DFT results

Within HSE06 on r2SCAN geometries, an O atom (bonded to 3 In and 1 Ga; to 3 In without the defect; 2.69 Å from the defect) at an O vacancy holding one H (charge -1; as H on metal; the missing O was bonded to 3 In and 1 Ga; nearest metals Ga at 1.9 Å, In at 2.4 Å, In at 2.6 Å, In at 2.7 Å and In at 3.1 Å) in amorphous In-Ga oxide (In:Ga = 1:1) (remark: such values missed their lab check; a learned potential made the glass; it may ionize in a larger cell; metals trap two of the electrons, and in HSE06 such forms are almost never as stable as charge +1; includes a lasting rearrangement of the glass) is found to have a quadrupole coupling C_Q of ¹⁷O of -1.72 MHz.
Within LAK on r2SCAN geometries, an O atom (bonded to 1 In and 2 Ga; 2.92 Å from the defect) at an O vacancy holding one H (charge +1; as H on metal; the missing O was bonded to 2 Ga; nearest metals Ga at 1.8 Å, Ga at 2.0 Å, Ga at 2.7 Å, In at 3.3 Å and In at 3.6 Å) in a-InGaO (In:Ga = 1:2) (remark: such values missed their lab check; a learned potential made the glass) is found to have a quadrupole coupling C_Q of ¹⁷O of 4.47 MHz.
An O atom (bonded to 3 Ga; 3.33 Å from the defect) at an O vacancy (charge 0; the missing O was bonded to 1 In, 1 Ga and 1 Zn; nearest metals In at 2.3 Å, Zn at 2.3 Å, Ga at 2.6 Å, Ga at 2.6 Å and Zn at 3.2 Å) in amorphous In-Ga-Zn-O (In:Ga:Zn = 1:4:1) was studied in LAK on r2SCAN geometries (remark: such values missed their lab check; a learned potential made the glass; it may ionize in a larger cell; includes a lasting rearrangement of the glass), where its quadrupole coupling C_Q of ¹⁷O equals 3.38 MHz.
Within LAK on r2SCAN geometries, an O atom (bonded to 1 Ga and 3 Zn; to 1 Ga and 2 Zn without the defect; 3.19 Å from the defect) at an O vacancy with one H 4.0 Å away (charge +1; as H on metal; the missing O was bonded to 1 In and 2 Zn; the metals nearest to the vacant site are Zn at 1.8 Å, In at 2.2 Å, Zn at 2.3 Å, In at 2.8 Å and Ga at 3.1 Å) in amorphous InGaZnO4 generated with a cooling rate of 270 K/ps (remark: such values missed their lab check; a learned potential made the glass; includes a lasting rearrangement of the glass) is found to have a quadrupole coupling C_Q of ¹⁷O of -3.68 MHz.
An O atom (bonded to 1 In and 2 Ga; 3.03 Å from the defect) at an O vacancy holding one H (charge -1; as H on metal; the missing O was bonded to 1 In and 2 Ga; nearest metals Ga at 1.8 Å, In at 2.1 Å, Ga at 2.1 Å, Ga at 3.4 Å and Ga at 3.6 Å) in a-InGaO (In:Ga = 1:5) was studied in HSE06 on r2SCAN geometries (remark: such values missed their lab check; a learned potential made the glass; metals trap two of the electrons, and in HSE06 such forms are almost never as stable as charge +1), where its quadrupole coupling C_Q of ¹⁷O equals 4.53 MHz.
An O atom (bonded to 3 In; 3.61 Å from the defect) at an O vacancy holding one H (charge -1; as H on metal; the missing O was bonded to 3 In and 1 Zn; nearest metals In at 2.0 Å, Zn at 2.2 Å, In at 2.3 Å, In at 2.3 Å and Ga at 3.0 Å) in amorphous In-Ga-Zn oxide (In:Ga:Zn = 3:1:1) was studied in HSE06 on r2SCAN geometries (remark: such values missed their lab check; a learned potential made the glass; it may ionize in a larger cell; metals trap two of the electrons, and in HSE06 such forms are almost never as stable as charge +1; includes a lasting rearrangement of the glass), where its quadrupole coupling C_Q of ¹⁷O equals 3.55 MHz.
An O atom (bonded to 2 In and 2 Ga; to 2 In and 1 Ga without the defect; 3.21 Å from the defect) at an O vacancy (charge 0; the missing O was bonded to 2 In and 1 Ga; nearest metals In at 1.7 Å, In at 1.9 Å, Ga at 2.6 Å, Ga at 3.1 Å and Ga at 3.4 Å) in amorphous In-Ga-Zn-O (In:Ga:Zn = 3:2:1) was studied in r2SCAN (remark: such values missed their lab check; a learned potential made the glass), where its quadrupole coupling C_Q of ¹⁷O equals -2.88 MHz and its field-gradient asymmetry η equals 0.68.
An O atom (bonded to 2 In and 1 Ga; 2.81 Å from the defect) at an O vacancy holding one H (charge +1; as H on metal; the missing O was bonded to 2 In and 2 Zn; nearest metals Zn at 2.0 Å, In at 2.3 Å, In at 2.3 Å, Zn at 3.0 Å and Zn at 3.1 Å) in amorphous In-Ga-Zn-O (In:Ga:Zn = 2:1:3) was studied in r2SCAN (remark: such values missed their lab check; a learned potential made the glass), where its quadrupole coupling C_Q of ¹⁷O equals 3.79 MHz and its field-gradient asymmetry η equals 0.24.
Within r2SCAN, an O atom (bonded to 2 In and 1 Zn; 2.54 Å from the defect) at an O vacancy holding one H (charge +1; as H on metal; the missing O was bonded to 4 In; nearest metals In at 2.0 Å, In at 2.4 Å, In at 2.4 Å, In at 2.9 Å and In at 3.4 Å) in a-InZnO (In:Zn = 5:1) (remark: such values missed their lab check; a learned potential made the glass) is found to have a quadrupole coupling C_Q of ¹⁷O of 6.17 MHz and a field-gradient asymmetry η of 0.34.
Within HSE06 on r2SCAN geometries, an O atom (bonded to 3 Ga; 3.12 Å from the defect) at an O vacancy holding one H (charge -1; as H on metal; the missing O was bonded to 2 Ga and 1 Zn; nearest metals Zn at 1.7 Å, Ga at 1.9 Å, Zn at 2.5 Å, Zn at 3.0 Å and Ga at 3.1 Å) in a-GaZnO (Ga:Zn = 1:1) (remark: such values missed their lab check; a learned potential made the glass; metals trap two of the electrons; includes a lasting rearrangement of the glass) is found to have a quadrupole coupling C_Q of ¹⁷O of 4.86 MHz.
An O atom (bonded to 2 In and 2 Zn at 2.07 to 2.17 Å) in a-InZnO (In:Zn = 1:2) (pristine structure from quench run 7) was studied in r2SCAN with semicore states (remark: such values missed their lab check; a learned potential made the glass), where its quadrupole coupling C_Q of ¹⁷O equals 2.45 MHz.
An O atom (bonded to 2 In and 1 Ga at 1.85 to 2.09 Å) in a-InGaO (In:Ga = 3:1) (pristine structure from quench run 7) was studied in r2SCAN with semicore states (remark: such values missed their lab check; a learned potential made the glass), where its quadrupole coupling C_Q of ¹⁷O equals -3.77 MHz.
An O atom (bonded to 2 Ga and 1 Zn; 2.86 Å from the defect) at an O vacancy (charge 0; the missing O was bonded to 1 Ga and 2 Zn; nearest metals Ga at 1.5 Å, Zn at 1.5 Å, Zn at 1.9 Å, Ga at 3.0 Å and Zn at 3.3 Å) in a-GaZnO (Ga:Zn = 1:2) was studied in HSE06 on r2SCAN geometries (remark: such values missed their lab check; a learned potential made the glass), where its quadrupole coupling C_Q of ¹⁷O equals 4.48 MHz.
An O atom (bonded to 2 Ga and 1 Zn; 2.73 Å from the defect) at an O vacancy (charge +2; the missing O was bonded to 2 Ga and 1 Zn; nearest metals Ga at 2.3 Å, Ga at 2.5 Å, Ga at 2.6 Å, Zn at 3.1 Å and Ga at 3.4 Å) in amorphous Ga-Zn oxide (Ga:Zn = 2:1) was studied in HSE06 on r2SCAN geometries (remark: such values missed their lab check; a learned potential made the glass), where its quadrupole coupling C_Q of ¹⁷O equals 6.18 MHz.
An O atom (bonded to 2 In and 1 Ga; 2.65 Å from the defect) at an O vacancy (charge +2; the missing O was bonded to 1 In and 2 Ga; nearest metals Ga at 2.1 Å, In at 2.2 Å, Ga at 2.6 Å, Ga at 2.8 Å and In at 3.6 Å) in a-InGaO (In:Ga = 2:1) was studied in HSE06 on r2SCAN geometries (remark: such values missed their lab check; a learned potential made the glass; includes a lasting rearrangement of the glass; the sign means little, as η is near 1), where its quadrupole coupling C_Q of ¹⁷O equals 5.01 MHz.
An O atom (bonded to 4 Zn; 3.04 Å from the defect) at an O vacancy with one H 3.0 Å away (charge -1; as H on metal; the missing O was bonded to 1 In and 3 Zn; the metals nearest to the vacant site are Zn at 1.4 Å, Zn at 1.5 Å, In at 2.1 Å, Zn at 2.5 Å and Zn at 3.2 Å) in amorphous In-Zn oxide (In:Zn = 1:3) was studied in LAK on r2SCAN geometries (remark: such values missed their lab check; a learned potential made the glass; it may ionize in a larger cell; metals trap two of the electrons, and in HSE06 such forms are almost never as stable as charge +1), where its quadrupole coupling C_Q of ¹⁷O equals -2.19 MHz.